{"formula": "ZnTe, doped with 10^17 cm⁻³ Li, grown at 800 °C with anion share 0.4", "xc": "VASP (PBEsol with hybrid band edges)", "log10 of the holes per cm³": 16.89, "log10 of the compensating charge per cm³": 16.16, "log10 of the solubility per cm³": 20.68, "supersaturation [eV]": -0.709}
{"formula": "Pb3Mg4TiO12", "sg": "P1, no. 1", "xc": "r2SCAN+rVV10", "density [g/cm³]": 6.94, "energy above competing phases [meV/atom]": 24}
{"formula": "BaLaPr2Ni4", "sg": "P21/m, no. 11", "case": "spin polarisation off", "xc": "DFT-r2SCAN", "formation energy [eV/atom]": -0.1}
{"formula": "WSe2 with a WS2 content of 35% and tantalum doping of 10^19 cm⁻³, for a growth temperature of 525 °C and an anion share of 0.6", "xc": "VASP (PBEsol with hybrid band edges)", "remark": "an upper limit", "log10 of the compensating charge per cm³": 12}